| crystal | case | theory | remark | result |
|---|---|---|---|---|
| substitutional Sn on one Al site 5.4 Å below the Al-terminated Al3Ti(110) surface | - | r2SCAN+rVV10 on rescaled rev-vdW-DF2 geometries | the same calculation in rev-vdW-DF2 missed its lab check on pure metals | ΔE_sub for host + α-Sn(s) → Sn-substituted host + Al(s) 0.43 eV |
| Ga in place of one Mo atom in the top plane of the Mo(110) surface | - | r2SCAN+rVV10 on rescaled rev-vdW-DF2 geometries | the same calculation in rev-vdW-DF2 missed its lab check on pure metals | energy change on replacing one molybdenum atom with gallium drawn from gaseous GaH3 less 3/2 H2, the removed atom going to solid molybdenum -2.95 eV; segregation energy E_seg with respect to the same type of site at a depth of 4.4 Å (negative if this site is favoured) -1.23 eV |
| substitutional Ru at a lattice site 4.5 Å below the stepped Rh(211) surface | - | BEEF-vdW on rescaled rev-vdW-DF2 geometries | the same calculation in rev-vdW-DF2 missed its lab check on pure metals | reaction energy ΔE for host + Ru(s) → Ru-substituted host + Rh(s) 0.06 eV |
| Ga in place of one Ni atom in the top plane of the ferromagnetic Ni(111) surface | - | RPBE on rescaled rev-vdW-DF2 geometries | the same calculation in rev-vdW-DF2 missed its lab check on pure metals | reaction energy for substituting Ga for Ni, consuming GaH3(g) and releasing 3/2 H2(g) and ferromagnetic Ni(s) -2.57 eV; segregation energy E_seg with respect to the same type of site at a depth of 4.0 Å (negative if this site is favoured) -0.53 eV |
| F replacing one Ni atom at a depth of 0.7 Å in Ni-terminated δ-Ni2Si(100) | shortest axis b, longest axis c, fluorine relaxes out of the lattice site | r2SCAN+rVV10 on rescaled rev-vdW-DF2 geometries | the same calculation in rev-vdW-DF2 missed its lab check on pure metals; the clean slab may be magnetic | substitution energy with F referenced to HF(g) − ½ H2(g) and Ni to ferromagnetic bulk Ni -0.43 eV |
| Zr substituting for one Ni atom at a depth of 2.1 Å in Al/Ni-terminated NiAl(110) | - | r2SCAN+rVV10 on rescaled rev-vdW-DF2 geometries | the same calculation in rev-vdW-DF2 missed its lab check on pure metals | formation energy of substitutional Zr on the Ni site, referenced to solid Zr and ferromagnetic solid Ni 2.16 eV; segregation energy E_seg with respect to the same type of site at a depth of 4.2 Å (negative if this site is favoured) -0.64 eV |
| Ti at an Ta site in a-Ta50Si20N30 | site average | PBEsol on r2SCAN geometries | not checked against measurements; a learned potential made the glass | substitution energy relative to bulk Ti and bulk Ta -0.73 eV |
| Pt in place of one Ir atom 0.3 Å below the Al/Ir-terminated IrAl(110) surface | - | rev-vdW-DF2 | this method missed its lab check on pure metals | reaction energy ΔE for host + Pt(s) → Pt-substituted host + Ir(s) -0.66 eV; segregation energy E_seg with respect to the same type of site at a depth of 4.4 Å (negative if this site is favoured) -0.84 eV |